| formula | symmetry | functional | result |
|---|---|---|---|
| Ta$_5$Co$_4$P$_4$ | I4/m | r²SCAN | elastic tensor component C$_{16}$ 0.4 GPa |
| Sr$_2$PdPtAl$_4$ | Amm2 | r²SCAN | elastic tensor component C$_{44}$ 26.6 GPa; elastic tensor component C$_{55}$ 29.4 GPa; elastic tensor component C$_{66}$ 62.9 GPa |